According to HSE06 hybrid DFT, interstitial Zr in wurtzite AlN in P63mc (in the lowest form on its migration path) (remark: not checked against measurements) has a relaxation volume in charge state +2 with the Fermi level at the valence band maximum of 23.2 Å3 and a relaxation volume (charge state +2, electron reservoir at the CBM) of 37.2 Å3. According to DLPNO-CCSD(T)/CBS//B3LYP-D4 plus ωB97M-V/SMD solvation, the aqueous cleavage of the Si-F bond of Si(OSiH3)(OH)2-F (a cluster model of fluorinated SiO2) by water (+3 explicit H2O, pure H2O, associative, not the lowest path found) (remark: this method missed its lab check) has a Gibbs energy of activation at 25 °C taken as the largest increase from the reactants or any preceding minimum of 86.5 kJ mol⁻¹. At the LAK on r2SCAN geometries level, an O atom (bonded to 4 In; 3.17 Å from the defect) at interstitial H (charge +1; as a hydroxyl; nearest metals In at 2.7 Å, In at 2.8 Å, Zn at 2.9 Å, In at 3.2 Å and In at 3.6 Å) in InGaZnO4 in a low-density amorphous state at 4.75 g/cm³ (remark: such values missed their lab check; a learned potential made the glass; includes a lasting rearrangement of the glass) shows a NQCC C_Q for ¹⁷O of 2.02 MHz. According to rev-vdW-DF2//PBE0-D3(BJ), the gas-phase reaction Ti(N(CH3)2)2Cl2 → TiH(N(CH3)2)Cl2 + CH3NCH2 (remark: the same calculation in ωB97M-V missed its lab check on main-group barriers; the saddle lies below the separated products) has an enthalpy of activation at 298 K for a single step of 193.2 kJ mol⁻¹. According to HSE06 on r2SCAN geometries, a Zn atom (bonded to 5 O; to 4 O without the defect; 2.46 Å from the defect) at interstitial H (charge -1; as a hydroxyl; nearest metals Ga at 2.3 Å, Zn at 2.5 Å, Zn at 2.5 Å, Zn at 2.5 Å and Ga at 2.6 Å) in amorphous indium gallium zinc oxide with an atomic ratio of In:Ga:Zn = 4:2:3 (remark: such values missed their lab check; a learned potential made the glass; it may ionize in a larger cell; metals trap two of the electrons, and in HSE06 such forms are almost never as stable as charge +1) has a ⁶⁷Zn NQCC (C_Q) of -14.9 MHz. According to r2SCAN meta-GGA, interstitial H in zinc-blende InP in F-43m (charge +1, C3v symmetry, local vibrational mode: the 3rd highest of 4 found about its light atoms, 2-fold degenerate, in a phonon gap) (remark: its lab check passed, but had no case like this; further local modes may be missing; less sure, as it changed much in a smaller cell) has a harmonic vibrational frequency of 282 cm⁻¹. According to HSE06 on r2SCAN geometries, an O atom (bonded to 3 Ga; 3.05 Å from the defect) at interstitial H (charge +1; as a hydroxyl; nearest metals Zn at 2.4 Å, Ga at 2.6 Å, Ga at 2.6 Å, Zn at 2.8 Å and Zn at 2.8 Å) in amorphous gallium-zinc oxide (5:1 Ga:Zn) (remark: such values missed their lab check; a learned potential made the glass) has a NQCC C_Q for ¹⁷O of 6.23 MHz. According to RPBE on r2SCAN geometries, Ir substituting for Cu in amorphous Cu50Ta50 (mean across local environments, one per site) (remark: the same calculation in r2SCAN missed its lab check; a learned potential made the glass; only 2 sites gave a value; sites were chosen for an easy hop of the host's atom) has a ΔQ relative to Cu self-diffusion (ΔE_m − E_b, vacancy mechanism, E_b > 0 for attraction) of 0.16 eV. At the rev-vdW-DF2 level, the band of the Si-N stretch of NH2 bonded to Si (mixed with the motion of the slab's own bonds; one mode per cell) at the reacting site after the step NH3(g) → NH2* + H* (at the two atoms of one dimer (bare Si and bare Si)) on adsorbate-free Si(001)-(2x1) (cell area 2.4 nm²) (remark: the product may have lower forms) shows a harmonic frequency of 810 cm⁻¹. According to optB88-vdW//r2SCAN+rVV10, MoO2Cl2 adsorbed on a full inhibitor layer of butylamine (bound by BuNH2 + OH* → C4H10N* + H2O; 3.6 per nm²) on amorphous Al2O3 surface with an OH density of 7.2 nm⁻² (1.11 nm² supercell) (remark: not checked against measurements; one patch of a glass that a learned potential made; the slab has a lower form) has an E_ads of the molecule (negative = bound) of -0.98 eV. According to r2SCAN+rVV10, 3-atom Ir nucleus on a Cu(100) substrate (remark: this method missed its lab check; reactions weren't searched for, so a lower one may exist) has an energy of the surface-bond-breaking configuration relative to the lowest-energy intact configuration of -0.28 eV. According to ωB97X-D3(BJ), gaseous GaCl3(SMe2)⁺ (doublet, in loosely held pieces, cation of: trichloro(dimethyl sulfide)gallium) has a q_Hirshfeld(Ga) of 0.56 e, a lowest Hirshfeld (stockholder) charge at any one chlorine centre of -0.14 e, a maximum Hirshfeld partial charge among the Cl atoms of -0.10 e, a net Hirshfeld spin population at the Ga site of 0.01, a lowest Hirshfeld spin population among the chlorine atoms of 0.00 and a max. Hirshfeld spin on any one Cl atom of 0.12. According to transition-state theory on optB88-vdW//r2SCAN+rVV10, (tert-butylimido)tris(dimethylamido)tantalum adsorbed on clean (0001) facet of Ru (A = 1.01 nm², P = 10 Pa) (remark: not checked against measurements; crowded by its periodic images) has a log10 θ_eq of the intact molecule at 250 °C, neglecting reactions of 0.0. According to ωB97X-D3(BJ), gaseous PbF3 (name: lead trifluoride) has a central atom–ligand distance d(Pb–F) of 2.023 Å, a smallest ∠(F–Pb–F) of 107 deg and a largest F–Pb–F bond angle of 108 deg. According to HSE06 hybrid DFT, an interstitial chlorine atom (Cl_i) in wurtzite CdS in No. 186 (remark: a lower state may be missing; this method missed its lab check) has a max. stable charge state q of 1 e and a minimum stable charge state of -1 e. According to transition-state theory with Eckart tunneling on ωB97M-V//ωB97X-D3(BJ), the gas-phase reaction CoCp(CO) + HOSiH2OSiH2OH → CoH(OSiH2OSiH2OH)Cp(CO) (second reactant: a molecular model of a pair of neighbouring silanols; surface modeled: silica) (remark: not checked against measurements; a proton relay through the neighboring OH wasn't searched, and can be far lower; needs a change of spin, so may be far slower) has a log₁₀ k_∞ at 100 °C (singlet PES, k_∞ in cm³ molec⁻¹ s⁻¹) of -28.6, a log₁₀ k_∞ at 200 °C (singlet PES, k_∞ in cm³ molec⁻¹ s⁻¹) of -26.3, a log₁₀ k_∞ at 300 °C (singlet PES, k_∞ in cm³ molec⁻¹ s⁻¹) of -24.7 and a log₁₀ k_∞ at 400 °C (singlet PES, k_∞ in cm³ molec⁻¹ s⁻¹) of -23.6.